First-principles data

r2SCAN (PySCF) gives the BF + H3Si–SiH3 insertion reaction an insertion barrier ΔE‡ of 71.82 kJ/mol, a reaction energy E_rxn of -164.77 kJ/mol and an attacker singlet/triplet gap of 289.39 kJ/mol. CCSD(T) (PySCF, jul-cc-pV(D+d)Z) predicts that the CF(OH) + H3Si–SiH3 insertion reaction has an insertion barrier ΔE‡ of 80.99 kJ/mol, a reaction energy E_rxn of -162.62 kJ/mol and an attacker singlet/triplet gap of 228.83 kJ/mol. CCSD(T) at the basis limit gives the P(PH2) + H3Si–SiH3 insertion reaction an insertion barrier ΔE‡ of 36.21 kJ/mol, a reaction energy E_rxn of -242.69 kJ/mol and an attacker singlet/triplet gap of 12.80 kJ/mol. CCSD(T) (Psi4, jul-cc-pV(D+d)Z) gives the GaH + H3Sn–OH insertion reaction an insertion barrier ΔE‡ of -23.38 kJ/mol and a reaction energy E_rxn of -146.06 kJ/mol. HSE06 (Psi4) predicts that the insertion of SiHCl into H3C-SnH3 has an insertion barrier ΔE‡ of 33.68 kJ/mol, a reaction energy E_rxn of -235.78 kJ/mol and an attacker singlet/triplet gap of 121.16 kJ/mol. OrbMol (a learned potential, on PBE0 structures) predicts that the SiH(SiH3) + H3C–SiH3 insertion reaction has an insertion barrier ΔE‡ of 29.58 kJ/mol, a reaction energy E_rxn of -214.95 kJ/mol and an attacker singlet/triplet gap of 70.91 kJ/mol. OrbMol (a learned potential, on PBE0 structures) gives the SiHCl + H3Si–SiH2OH insertion reaction an insertion barrier ΔE‡ of 8.56 kJ/mol, a reaction energy E_rxn of -178.94 kJ/mol and an attacker singlet/triplet gap of 157.89 kJ/mol. CCSD(T) (PySCF, jul-cc-pV(D+d)Z) predicts that the InI + H3Si–SiH3 insertion reaction has an insertion barrier ΔE‡ of 209.48 kJ/mol, a reaction energy E_rxn of 26.91 kJ/mol and an attacker singlet/triplet gap of 281.99 kJ/mol.